Co (cobalt) (P63/mmc, #194), [-12-10]-oriented step edge on the (10-10) face, one-layer step derived from non-reconstructed vicinal (40-41), 15.8 Å terraces capped by a narrowly spaced plane pair, energetically preferred edge termination at the PBEsol level, its lowest-coordination site being Co with 8 nearest neighbors by RPBE on rescaled PBEsol geometries (remark: the same calculation in r2SCAN+rVV10 missed its lab check) => energy to form one repeat length of step edge 268 meV, step formation energy β per unit length 106.4 meV/Å